crystal; system; theory; remark; transition-state energy referenced to the reactants at infinite separation [eV]; Ea from the adsorbed state [eV]
amorphous SiO₂ film surface with an areal OH density of 4.1/nm²; "reaction [CH3O3S]* + MoCl5 → Cl* + [CH3O3S]MoCl4 at a full inhibitor layer of methanesulfonic acid (bound by MeSO3H + OH* → CH3SO3* + H2O; 3.4 per nm²), less one molecule per cell,, A = 1.45 nm² per cell"; HSE06-D3(BJ)//r2SCAN+rVV10; "not checked against measurements; a higher saddle may lie on the way; from a constrained structure, not a true saddle; one patch of a glass that a learned potential made; the slab has a lower form"; 0.45; 1.46